[WC] AlCuC₂O₆ in No. 148, ε_biax = -0.75% in the (0001) plane: energy relative to the unstrained cell = 0.946 meV/atom, mean in-plane stress, positive in tension = -2.260 GPa
[PET-OMat-S (machine-learned potential)] NbTiCrN₃ in No. 164, uniaxial strain ∥ [0001]: +3.6%: energy relative to the unstrained cell = 7.179 meV/atom, uniaxial stress, positive in tension = 6.691 GPa
[PBE] monoclinic sodium hydroxide, -3% [100] uniaxial strain, lateral dimensions fixed: energy relative to the unstrained cell = 3.137 meV/atom, uniaxial stress, positive in tension = -2.622 GPa
[LDA] SnZn₂GeO₆ in No. 146, uniaxial strain ∥ [0001]: +2%: energy relative to the unstrained cell = 2.569 meV/atom, uniaxial stress, positive in tension = 4.049 GPa
[PET-OMat-S+D3(BJ) (machine-learned potential)] GaBNP in P-6m2, +0.5% biaxial strain in the (0001) plane: energy relative to the unstrained cell = 1.355 meV/atom, mean in-plane stress, positive in tension = 2.716 GPa
[MACE-MPA-0 (machine-learned potential)] HfSiO4 in Fmmm, +1.2% biaxial strain in the (100) plane: energy relative to the unstrained cell = 2.569 meV/atom, mean in-plane stress, positive in tension = 1.444 GPa
[r²SCAN] silicon dioxide (SiO₂) in No. 152, ε_biax = +2.4% in the (0001) plane: energy relative to the unstrained cell = 3.939 meV/atom, mean in-plane stress, positive in tension = 1.943 GPa
[SevenNet-0 (machine-learned potential)] CSi₅ in No. 187, ε_biax = -0.5% in the (0001) plane: energy relative to the unstrained cell = 0.357 meV/atom, mean in-plane stress, positive in tension = -0.702 GPa
[PET-OMat-S (machine-learned potential)] Al₄Ga₄P₃As₅ in No. 6, uniaxial strain ∥ [010]: +0.8%: energy relative to the unstrained cell = 0.462 meV/atom, uniaxial stress, positive in tension = 0.836 GPa
[PBEsol] HfSiC2 in P63mc, +1.5% biaxial strain in the (10-10) plane, other dimensions held: energy relative to the unstrained cell = 7.098 meV/atom, mean in-plane stress, positive in tension = 5.750 GPa
[PET-OMAD-S (machine-learned potential)] Ga₂NP in No. 8, uniaxial strain ∥ [001]: +0.5%: energy relative to the unstrained cell = 0.196 meV/atom, uniaxial stress, positive in tension = 0.805 GPa
[MACE-MPA-0+D3(BJ) (machine-learned potential)] wurtzite boron nitride, uniaxial strain ∥ [0001]: +1.5%: energy relative to the unstrained cell = 3.899 meV/atom, uniaxial stress, positive in tension = 14.09 GPa